DFT results

| formula | space group | case | functional | remark | result | experiment |
|---|---|---|---|---|---|---|
| monoclinic KNaBaCu4O8 | P2_1/m, No. 11 | - | r2SCAN+U | - | total magnetic moment per atom 0.00 μ_B/atom | - |
| rhombohedral Ba2La2Bi2Sb | R-3m, No. 166 | - | r2SCAN+rVV10 | - | heat of formation -1.15 eV atom⁻¹ | - |
| rhombohedral lithium hexafluorobismuthate (01-12) surface | R-3, No. 148 | - | r2SCAN+D3 | - | depth of the valence band maximum below the vacuum level in semilocal DFT 11.12 eV; electron affinity Eea calculated with a semilocal XC functional 7.40 eV | - |
| Ta2SbSe2 | P21/m | (10-1) surface | r2SCAN meta-GGA | on (10−1), next to Ta | r2SCAN energy of H2 fragments coadsorbed on neighboring sites 0.20 eV | - |
| tetragonal LiBa2AgTe2F2 | P-4m2, No. 115 | - | HSE06 hybrid DFT | - | calculated band-gap energy 2.91 eV | - |
| Sr3Zr2O6 | Cmc21 | (100) surface | r2SCAN meta-GGA | - | E_vac − EF 2.65 eV | - |
| TlAcTe2 | R-3m | - | r2SCAN+rVV10 | - | mass per unit volume 7.18 g/cm3; signed distance to the hull of all other phases (positive above) 23 meV/atom; atomisation energy per atom 4.13 eV atom⁻¹ | - |
| orthorhombic RbAgUS3 | Cmcm, No. 63 | - | r2SCAN+rVV10 | - | heat of formation -1.40 eV atom⁻¹ | - |
| orthorhombic magnesium aluminium oxide | Imma, No. 74 | - | r2SCAN meta-GGA | - | heat of formation -3.21 eV atom⁻¹ | MgAl2O4 (spinel, Fd-3m): formation enthalpy -2300.3 kJ/mol, or -3.4059 eV/atom (298 K) |
| hexagonal CoPt2Sn3 (10-10) surface | P6_3/mmc, No. 194 | - | RPBE | on (10−10), next to Co and Sn | RPBE dissociative adsorption energy of O2 (adjacent fragments) -2.57 eV | - |
| Cu2CdGeTeS3 | Cm | - | r2SCAN+rVV10 | - | total magnetic moment per atom 0.00 μ_B/atom | - |
| orthorhombic CdIn2SiP4 | Pmn2_1, No. 31 | - | HSE06 hybrid DFT | - | calculated smallest direct gap 2.14 eV; mass per unit volume 4.37 g/cm3 | - |
| monoclinic Li5In2SbTe2Se2S4 | P2, No. 3 | - | r2SCAN+rVV10 | - | mean atomic volume 25.2 A^3/atom | - |
| Ni3Ga3Ge2 | R3m | - | r2SCAN meta-GGA | - | heat of formation -0.29 eV atom⁻¹ | - |
| BiTi6S13Cl | R3 | - | optB88-vdW | - | mean atomic volume 22.6 A^3/atom | - |
| LiMgSn2Ta3WO16 | Cmm2 | - | r2SCAN meta-GGA | - | mean atomic volume 11.5 A^3/atom | - |
| Ta4MnAl7 | R-3m | (11-26) surface | r2SCAN meta-GGA | - | E_vac − EF 4.40 eV | - |
| CaHgMo2O8 | I-4 | - | an optimally tuned hybrid with spin-orbit coupling | - | calculated band-gap energy 3.61 eV | - |
| orthorhombic beryllium difluoride | Cmcm, No. 63 | - | HSE06 hybrid DFT | - | calculated smallest direct gap 10.91 eV | - |
| Ti3Os5Ge2 | R-3m | - | r2SCAN meta-GGA | - | mean atomic volume 14.2 A^3/atom | - |
| monoclinic Zn4Fe2O7 | C2/m, No. 12 | - | a learned potential, on slabs that it relaxed and DFT didn't | - | area-weighted surface energy of the Wulff shape (MLIP-relaxed slabs, no DFT relaxation) 0.46 J m⁻²; Wulff area fraction of the main facet family from slabs relaxed with a machine-learning potential but not with DFT 28 %; flatness of the equilibrium crystal shape from slabs relaxed with a machine-learning potential rather than DFT 1.29; elongation of the Wulff construction from slabs optimized with a machine learning interatomic potential but not with DFT 2.37; sphericity of the equilibrium crystal shape from slabs relaxed with a machine-learning potential rather than DFT 0.80 | - |
| orthorhombic CsCuAl2Se4 | Ima2, No. 46 | - | HSEsol | - | calculated smallest direct gap 3.52 eV; calculated fundamental gap including spin–orbit effects 3.35 eV; mass per unit volume 3.80 g/cm3; signed distance to the hull of all other phases (positive above) 30 meV/atom | - |
| orthorhombic diiron carbide | Pnnm, No. 58 | - | r2SCAN meta-GGA | - | bulk modulus 238 GPa | - |
| orthorhombic TlErZnS3 | Cmcm, No. 63 | - | an optimally tuned hybrid (PBE-based) | 4f levels left out | calculated Eg,dir − Eg,fund (OT hybrid functional) 0.15 eV; short-range HFX fraction αSR (tuned) 30.1 %; position variance ⟨r²⟩ − ⟨r⟩² of the tuning Wannier function 2.51 Å² | - |
| tetragonal Sr15Mg16Si16 | I4mm, No. 107 | - | r2SCAN meta-GGA | - | heat of formation -0.43 eV atom⁻¹ | - |
| triclinic AlZr3Ti5WO20 | P-1, No. 2 | - | r2SCAN meta-GGA | - | calculated smallest direct gap 1.01 eV | - |
| orthorhombic YBiAl2O6 | Pmn2_1, No. 31 | Li interstitial (Li_i) | the study of a defect (r2SCAN, against HSE06's band edges, with one trapped carrier's self-interaction removed) | - | formation energy of the defect with the Fermi level at mid-gap, under growth conditions that favour it 3.39 eV; interstitial formation energy at mid-gap (elemental reference) 0.96 eV | - |
| monoclinic N3S4O2F | P2_1/c, No. 14 | - | r2SCAN+rVV10 | - | bulk modulus 15 GPa | - |
| tetragonal indium orthophosphate | I4_1/amd, No. 141 | - | evGW0 from r2SCAN | - | lowest direct quasiparticle bandgap at the evGW₀ level 6.48 eV | - |
| beta′-molybdic anhydride | - | - | r2SCAN meta-GGA | no self-trapped carrier was found | stabilization energy due to electron self-trapping 0.00 eV | - |
| rhombohedral LiCa3PtO6 | R-3c, No. 167 | - | r2SCAN meta-GGA | - | mean atomic volume 12.0 A^3/atom | - |
| orthorhombic ZrSnSe4 | Cmc2_1, No. 36 | - | rev-vdW-DF2 | - | heat of formation -0.84 eV atom⁻¹ | - |